DFT results

r²SCAN+rVV10 gives Mg_{Li} in LiNb₃O₈ [Cm, #8] (1 in 4) a highest spin moment of any atom of 0.141 μ_B.

DFT-PBEsol gives a neutral C interstitial in SnGe2C [P-6m2] (32-atom cell) (remark: doubtful) a highest spin moment of any atom of 0.072 μ_B.

DFT-PBEsol predicts that the FePd₃Cu (100) surface [Cmcm, #63] (7.8 Å film) has a highest spin moment of any atom of 3.324 μ_B.

PBEsol+SOC predicts that the GdTe₂ (100) surface [P4/nmm, #129] (8.8 Å film) has a highest spin moment of any atom of 6.720 μ_B and a highest atom-resolved orbital moment m_L in absolute value of 0.091 μ_B.

HSE06+D3(BJ) predicts that Sb_{Mo} in MoVS₂Se₂ [P6̄m2, #187] (1 in 4) has a highest spin moment of any atom of 1.394 μ_B.

DFT-r2SCAN predicts that Rb2AgCrCl6 [P1] has a highest spin moment of any atom of 2.853 μ_B.

DFT (LDA) predicts that a film with its surfaces parallel to the (001) planes of Pb₂RuBiO₆ (about 8 Å thick (on the ordered crystal's own axes), with Sr for the outermost Pb) has a highest spin moment of any atom of 1.637 μ_B.

DFT-HSE06 gives the NiSiO₃ (001) surface [C2/c, #15] (4.9 Å film) a highest spin moment of any atom of 1.749 μ_B.

DFT-r2SCAN gives HfNbNi₂Si₄ [P4mm, #99] (remark: doubtful) a highest spin moment of any atom of 0.435 μ_B.

DFT-PBEsol gives the Cs₂RhF₄Cl₂ (100) surface [I4/mmm, #139] (3.5 Å film) a highest spin moment of any atom of 0.614 μ_B.

AM05 predicts that Rb₂CdNiF₆ [Fm3̄m, #225] (remark: not the ground state) has a highest spin moment of any atom of 1.626 μ_B.

DFT (LDA) predicts that the PuRu₂Si₂ (100) surface [I4/mmm, #139] (6.1 Å film) (remark: doubtful: the result may have an error that comes from the set-up or the analysis) has a highest spin moment of any atom of 4.981 μ_B.

DFT-PBEsol predicts that Mn₃O₄ [I4₁/a, #88] has a highest spin moment of any atom of 3.620 μ_B. In the lab, Mn3O4 (hausmannite, I41/amd) shows an ordered moment of 3.78 μB (for Mn, 29 K, tetrahedral A site).

DFT-HSE06 predicts that the SmNi₂Ge₂ (100) surface [I4/mmm, #139] (4.1 Å film) (remark: doubtful: the result may have an error that comes from the set-up or the analysis) has a highest spin moment of any atom of 5.799 μ_B.

HSE12s gives Sr₂MnFeO₆ [P4/mmm, #123] a highest spin moment of any atom of 3.843 μ_B.

DFT-HSE06 predicts that S substituting for N (site 1 of 3) in Hf3Cr2C2N3 [R3m] (1 in 12) has a highest spin moment of any atom of 2.603 μ_B.